First-principles data

Zr4Ti3 [P6_3/m, no. 176]
functional: r2SCAN meta-GGA
electron population outside the atomic regions per formula unit: 0.09

SrLa2YRu [P4/mmm]
functional: r2SCAN meta-GGA
electron population outside the atomic regions per formula unit: 0.10